DFT results

α-cristobalite SiO2(101) surface with 4.9 single silanol groups per nm², band of the Hf-O stretch of O bonded to C and Hf (mixed with the skeletal bend at O bonded to C and Hf; rock of CH3 bonded to C; the higher in wavenumber of 2 such; one mode per cell) at the reacting site after the step O-H* + Hf(OEt)4 → O-Hf(OEt)3* + EtOH, slab model with a cell area of 1.6 nm² by GGA-PBEsol (remark: such values missed their lab check in r2SCAN+rVV10; the product may have lower forms) -> harmonic wavenumber 530 cm-1